Computed values

Compound; Symmetry; Theory; Lowest optical phonon frequency at Γ (imaginary shown as negative) [cm^-1]
VCuLiF6; P312, No. 149; CHGNet 0.3.0 (machine-learned potential); 109.4
Nb2MoPt; P4/mmm; PET-MAD-S 1.6 (machine-learned potential); 98.24